First-principles data

Ba$_3$Mg$_2$Sb$_4$ (space group C2/m) by r²SCAN+rVV10 => calculated band gap 0.0 eV
BaPd$_2$GeSb (space group P4/nmm) by DFT-r2SCAN => volume per atom 23 Å^3/atom
Ba2AuZn4Al3 (space group P-4m2) by DFT-r2SCAN => ħω_p 4.33 eV, root mean square (RMS) electron velocity on the Fermi surface 6.14 ×10⁵ m/s, ρλ 17.3 ×10⁻¹⁶ Ω m², ω$_p$,min 3.25 eV, plasma frequency along the direction where it is highest 4.77 eV, resistivity–mean free path product along the best axis 14.2 ×10⁻¹⁶ Ω m²
K$_2$SnSi$_3$O$_9$ (space group R3) by DFT-r2SCAN => bulk-to-shear modulus ratio 1.14, longitudinal sound velocity 5.80 km s⁻¹, shear wave velocity 3.69 km s⁻¹, mean sound speed 4.06 km s⁻¹, Θ$_D$ 493 K, κ$_{min}$ 1.2 W/(m K)
Sc$_8$Hf (space group I4/mmm) by DFT-r2SCAN => Fermi-level density of states g(E$_F$) in the presence of SOC 1.30 per eV per atom, cohesive energy per atom with spin-orbit coupling (SOC) 4.15 eV atom⁻¹
cesium hexachlorotungstate(V) (space group C2/c) by DFT-HSE06 => calculated band gap 1.3 eV
Y$_4$N$_3$F (space group Cmmm) by DFT-HSE06 => calculated band gap 0.0 eV
Tl$_2$CdBr$_2$F$_2$ (space group I4/mmm) by r²SCAN+rVV10 => magnitude of e²qQ/h at the Br site 102 MHz, highest-frequency Br NQR line 50.8 MHz, EFG V$_{zz}$ (F) 7.48 ×10²¹ V/m², η$_Q$(F) 0.18
Zr$_2$B (space group R3m) by DFT-r2SCAN => ρλ along the worst axis 49.7 ×10⁻¹⁶ Ω m²
Np$_2$PuS$_6$ (space group Immm) by DFT-r2SCAN => N$_V$ (300 K) 3.2e+19 per cm³, energy separation to the next valence band of the same spin 0.37 eV, splitting between the highest spin-up and highest spin-down valence states 0.46 eV
Ba$_2$Ir$_3$CuSn$_4$ (space group P$\bar{4}$m2) by DFT-r2SCAN => electron occupation of the 5p subshell per barium atom 6.0, occupied Ba 5p band center relative to the Fermi level -13.25 eV, electron occupation of the 5d subshell per iridium atom 8.3, occupied Ir 5d band center relative to the Fermi level -2.25 eV, electron occupation of the 3d subshell per copper atom 9.8, occupied Cu 3d band center relative to the Fermi level -3.10 eV
BaNi(PO$_4$)$_2$ (space group P$\bar{3}$) by r²SCAN+U => EFG V$_{zz}$ (Ba) 7.90 ×10²¹ V/m², η$_Q$(Ba) 0.00, magnitude of e²qQ/h at the Ba site 45.1 MHz, highest-frequency Ba NQR line 22.5 MHz, EFG V$_{zz}$ (Ni) -1.25 ×10²¹ V/m², η$_Q$(Ni) 0.00
C$_{11}$H$_{12}$O$_2$ (space group P$\bar{1}$) by r²SCAN+rVV10 => energy above the convex hull 117 meV/atom, cohesion energy 4.98 eV atom⁻¹, ρ$_{calc}$ 1.40 g/cm³
CH$_3$O$_3$PPb (space group R$\bar{3}$) by DFT-HSE06 => calculated direct band gap 5.61 eV, calculated band gap with SOC 5.19 eV, calculated minimum direct band gap with spin-orbit coupling 5.33 eV
CsCuAuBr$_6$ (space group P1) by r²SCAN+rVV10 => μ_0M_s 0.040 T
CoInTiS$_3$ (space group P2$_1$/m) by DFT-r2SCAN => occupied Ti 3d band centre relative to the VBM -2.97 eV, electron occupation of the 3p subshell per sulfur atom 4.7, occupied S 3p band centre relative to the VBM -3.74 eV